Calculations on one excess Al atom in Al3Li (space group Pm-3m, #221) (having taken the site of one Li, which it pushed off) with RPBE + defect scattering theory (remark: not checked against measurements; less reliable, as a host atom has left its site) yield a dilute-limit defect resistivity per at.% of 4.03 μΩ cm per at.%.
With RPBE//rev-vdW-DF2, we obtain for SiH2I2* dissociation into SiHI2* and H* on Si-terminated CoSi2(111) with 6.3 preadsorbed I atoms per nm² (1.12 nm² cell) (remark: the layer has a lower arrangement that the search missed) an ETS relative to the gas-phase reactant of 1.82 eV.
Calculations on substitutional O on the C site at the (4,4) quadruple Shockley stacking fault on the (0001) plane in SiC (silicon carbide) (space group P6_3mc, #186) (4H polytype, Zhdanov numbers counted towards the Si face, charge 0) with r2SCAN (VASP) yield an oxygen Bader net charge at the nearest site to the fault plane of -1.7 e, a minimum O–Si separation for the site nearest the fault plane of 1.828 Å, an off-center displacement of O at the site closest to the fault plane of 0.33 Å, a net atomic charge of O from Bader analysis, far from the fault of -1.7 e, a shortest O–Si bond length far from the fault of 1.675 Å and a distance of the O atom from its ideal site in the bulk-like region far from the fault of 0.71 Å.
Calculations on S on O's site in β-Ga2O3 (space group C2/m) (on the O site with 3 Ga neighbours at a mean 1.91 Å, net spin 1 μB at charge +3 and 0 μB at charge +2) with r2SCAN (remark: one charge is never the lowest (negative U); one charge would lose its carrier to a band; from an extrapolated curve; such barriers missed their lab check, and real ones can be far lower) yield a height of the crossing point above the initial-state minimum in the configuration coordinate diagram, electron capture at q = +3 of 0.95 eV and a Marcus electron-capture barrier, q = +3 of 1.28 eV.